We ran r2SCAN on Sr2AuGe2Si in Fmmm and found that its average volume of strontium atoms by Bader partitioning is 19.6 Å3, its average volume of gold atoms by Bader partitioning is 30.4 Å3, its average volume of germanium atoms by Bader partitioning is 26.7 Å3 and its average volume of silicon atoms by Bader partitioning is 24.0 Å3. When La8PdSn2 in C2/m is calculated with r2SCAN, the average volume of lanthanum atoms by Bader partitioning is 30.4 Å3, the average volume of palladium atoms by Bader partitioning is 34.0 Å3 and the average volume of tin atoms by Bader partitioning is 41.1 Å3. We ran r2SCAN on titanium diarsenide in Pnma and found that its average volume of titanium atoms by Bader partitioning is 10.1 Å3 and its average volume of arsenic atoms by Bader partitioning is 20.2 Å3. We ran r2SCAN on VNiSb in P4/nmm and found that its average volume of vanadium atoms by Bader partitioning is 11.1 Å3, its average volume of nickel atoms by Bader partitioning is 13.8 Å3 and its average volume of antimony atoms by Bader partitioning is 21.8 Å3. We ran r2SCAN on CeEr3S6 in P2_1/m and found that its average volume of cerium atoms by Bader partitioning is 19.8 Å3, its average volume of erbium atoms by Bader partitioning is 14.8 Å3 and its average volume of sulfur atoms by Bader partitioning is 28.0 Å3. We ran r2SCAN on CdGaIO6 in P-31c and found that its average volume of cadmium atoms by Bader partitioning is 14.5 Å3, its average volume of gallium atoms by Bader partitioning is 7.0 Å3, its average volume of iodine atoms by Bader partitioning is 8.4 Å3 and its average volume of oxygen atoms by Bader partitioning is 13.2 Å3. When AlCaSi2 in Pnma is calculated with r2SCAN, the average volume of calcium atoms by Bader partitioning is 14.0 Å3, the average volume of aluminum atoms by Bader partitioning is 10.0 Å3 and the average volume of silicon atoms by Bader partitioning is 27.2 Å3. When GeMnO in Imm2 is calculated with r2SCAN, the average volume of manganese atoms by Bader partitioning is 10.6 Å3, the average volume of germanium atoms by Bader partitioning is 19.6 Å3 and the average volume of oxygen atoms by Bader partitioning is 12.5 Å3. We ran r2SCAN on MgMn5Se6 in C2/m and found that its average volume of magnesium atoms by Bader partitioning is 6.1 Å3, its average volume of manganese atoms by Bader partitioning is 12.4 Å3 and its average volume of selenium atoms by Bader partitioning is 28.8 Å3. When CCo2MgNi in P4/mmm is calculated with r2SCAN, the average volume of magnesium atoms by Bader partitioning is 5.2 Å3, the average volume of cobalt atoms by Bader partitioning is 13.5 Å3, the average volume of nickel atoms by Bader partitioning is 13.6 Å3 and the average volume of carbon atoms by Bader partitioning is 8.6 Å3. We ran r2SCAN on CuInZr in Cmcm and found that its average volume of zirconium atoms by Bader partitioning is 16.5 Å3, its average volume of copper atoms by Bader partitioning is 16.1 Å3 and its average volume of indium atoms by Bader partitioning is 22.1 Å3. We ran r2SCAN on C2CuNb4S in P-6m2 and found that its average volume of niobium atoms by Bader partitioning is 12.8 Å3, its average volume of copper atoms by Bader partitioning is 18.2 Å3, its average volume of carbon atoms by Bader partitioning is 11.5 Å3 and its average volume of sulfur atoms by Bader partitioning is 17.9 Å3. We ran r²SCAN+rVV10 on Bi5SiY8 in I-4 and found that its average volume of yttrium atoms by Bader partitioning is 18.5 Å3, its average volume of silicon atoms by Bader partitioning is 36.8 Å3 and its average volume of bismuth atoms by Bader partitioning is 42.5 Å3. When Ni2Rh2W in C2/m is calculated with r2SCAN, the average volume of tungsten atoms by Bader partitioning is 13.3 Å3, the average volume of nickel atoms by Bader partitioning is 10.9 Å3 and the average volume of rhodium atoms by Bader partitioning is 14.6 Å3. When As4NiPd3Zr3 in Pm is calculated with r2SCAN, the average volume of zirconium atoms by Bader partitioning is 14.0 Å3, the average volume of nickel atoms by Bader partitioning is 13.3 Å3, the average volume of palladium atoms by Bader partitioning is 18.5 Å3 and the average volume of arsenic atoms by Bader partitioning is 21.2 Å3. We ran r2SCAN on InPtSr3 in C2/m and found that its average volume of strontium atoms by Bader partitioning is 25.7 Å3, its average volume of platinum atoms by Bader partitioning is 40.6 Å3 and its average volume of indium atoms by Bader partitioning is 59.7 Å3.